DFT results

Within PBEsol on rescaled r2SCAN geometries, an extra Cl atom in amorphous Ta50N32O18 (mean over cells, without zero-point energy) (remark: not checked against measurements; a cell of the glass isn't fully settled; a most stable site has a host atom moved to another place, and a lower one may have been missed; a learned potential made the glass) is found to have an energy of solution per solute atom at the most favorable site with respect to gas-phase Cl2 of -1.82 eV.
Within RPBE on rescaled r2SCAN geometries, one carbon atom introduced into the amorphous Ti42C17N41 structure (avg. over cells, w/o ZPE) (remark: not checked against measurements; the glass itself settled at a site, which makes this unsure; a most stable site has a host atom moved to another place, and a lower one may have been missed; a learned potential made the glass) is found to have a solution energy at the most stable site per atom, relative to diamond of 0.18 eV.
Within r2SCAN meta-GGA, one oxygen atom introduced into the amorphous W2C structure (avg. over cells, w/o ZPE) (remark: not checked against measurements; a most stable site has a host atom moved to another place, and a lower one may have been missed; a learned potential made the glass) is found to have an absorption energy per atom at the most stable site relative to triplet-state O2 gas of -2.51 eV.
an extra B atom in amorphous TaN (mean over cells, without zero-point energy) was studied in RPBE on rescaled r2SCAN geometries (remark: not checked against measurements; the glass itself settled at a site, which makes this unsure; a most stable site has a host atom moved to another place, and a lower one may have been missed; a learned potential made the glass), where its E_sol per atom at the most stable site, α-rhombohedral B reference equals -0.64 eV.
an extra F atom in amorphous Cu50Ta50 (in one cell, at the most stable site, with nearby atoms Ta 2.11, Ta 2.15, Ta 2.24, Ta 2.57 Å away, without zero-point energy) was studied in PBEsol on rescaled r2SCAN geometries (remark: not checked against measurements; a learned potential made the glass), where its energy of solution per solute atom at the most favorable site with respect to gas-phase F2 equals -2.42 eV.
Within RPBE on rescaled r2SCAN geometries, an extra F atom in amorphous Hf41Si11N48 (in one cell, at the most stable site, with nearby atoms Hf 2.08, Hf 2.17, N 2.58 Å away, without zero-point energy) (remark: not checked against measurements; a learned potential made the glass) is found to have an energy of solution per solute atom at the most favorable site with respect to gas-phase F2 of -4.26 eV.
an extra Ar atom in amorphous Ti37Al27C36 (mean over cells, without zero-point energy) was studied in RPBE on rescaled r2SCAN geometries (remark: not checked against measurements; a site's energy may be too low, if the glass itself settled; a most stable site has a host atom moved to another place, and a lower one may have been missed; the glass itself settled at a site, which makes this unsure; a learned potential made the glass), where its E_sol at the most favorable site per atom, from gaseous Ar equals 3.89 eV.
Within PBEsol on rescaled r2SCAN geometries, an extra S atom in amorphous Ta2N (in one cell, at the most stable site, with nearby atoms Ta 2.51, Ta 2.52, Ta 2.52, Ta 2.56, Ta 2.61 Å away, without zero-point energy) (remark: not checked against measurements; a most stable site has a host atom moved to another place, and a lower one may have been missed; a learned potential made the glass) is found to have an absorption energy per atom at the most stable site relative to triplet-state S2 gas of -3.49 eV.
one oxygen atom introduced into the amorphous TiB2 structure (1 cell, minimum-energy site, neighbor distances d(Ti) = 1.92, 1.96, 1.99, 2.12 Å, excl. ZPE) was studied in RPBE on rescaled r2SCAN geometries (remark: not checked against measurements; a learned potential made the glass), where its absorption energy per atom at the most stable site relative to triplet-state O2 gas equals -3.18 eV.
Within PBEsol on rescaled r2SCAN geometries, one helium atom introduced into the amorphous MoN structure (in one cell, at the most stable site, with nearby atoms N 2.13, N 2.22, N 2.23, Mo 2.28, N 2.28, Mo 2.68, Mo 2.73, Mo 2.85, Mo 2.88 Å away, without zero-point energy) (remark: not checked against measurements; a learned potential made the glass) is found to have an E_sol at the most favorable site per atom, from gaseous He of 1.05 eV.
an extra B atom in amorphous Ru50Ta50 (in one cell, at the most stable site, with nearby atoms Ru 2.09, Ru 2.12, Ru 2.13, Ta 2.36, Ru 2.44, Ta 2.47, Ta 2.54, Ta 2.81 Å away, without zero-point energy) was studied in r2SCAN meta-GGA (remark: not checked against measurements; a learned potential made the glass), where its E_sol per atom at the most stable site, α-rhombohedral B reference equals -1.21 eV.
Within RPBE on rescaled r2SCAN geometries, one oxygen atom introduced into the amorphous Ni55W45 structure (in one cell, at the most stable site, with nearby atoms W 2.07, W 2.07, Ni 2.09, W 2.09, W 2.23 Å away, without zero-point energy) (remark: not checked against measurements; the glass itself settled at a site, which makes this unsure; a most stable site has a host atom moved to another place, and a lower one may have been missed; a learned potential made the glass) is found to have an absorption energy per atom at the most stable site relative to triplet-state O2 gas of -1.61 eV.
Within PBEsol on rescaled r2SCAN geometries, one carbon atom introduced into the amorphous Ti35Al15N50 structure (in one cell, at the most stable site, with nearby atoms Al 1.91, Ti 2.04, Ti 2.07, Ti 2.14, Ti 2.32 Å away, without zero-point energy) (remark: not checked against measurements; a site's energy may be too low, if the glass itself settled; a most stable site has a host atom moved to another place, and a lower one may have been missed; a learned potential made the glass) is found to have a solution energy at the most stable site per atom, relative to diamond of -0.32 eV.
one oxygen atom introduced into the amorphous TaB2 structure (in one cell, at the most stable site, with nearby atoms B 1.48, Ta 2.08, Ta 2.14, Ta 2.19 Å away, without zero-point energy) was studied in RPBE on rescaled r2SCAN geometries (remark: not checked against measurements; a learned potential made the glass), where its absorption energy per atom at the most stable site relative to triplet-state O2 gas equals -2.10 eV.
Within PBEsol on rescaled r2SCAN geometries, one nitrogen atom introduced into the amorphous Ta75Si25 structure (avg. over cells, w/o ZPE) (remark: not checked against measurements; the glass itself settled at a site, which makes this unsure; a most stable site has a host atom moved to another place, and a lower one may have been missed; a learned potential made the glass) is found to have an energy of solution per solute atom at the most favorable site with respect to gas-phase N2 of -3.19 eV.
one carbon atom introduced into the amorphous Ti47N33O20 structure (single cell, most stable site, Ti neighbors at 2.04, 2.11, 2.12, 2.18, 2.21, 2.24 Å, ZPE not included) was studied in r2SCAN meta-GGA (remark: not checked against measurements; a most stable site has a host atom moved to another place, and a lower one may have been missed; a learned potential made the glass), where its solution energy at the most stable site per atom, relative to diamond equals -1.18 eV.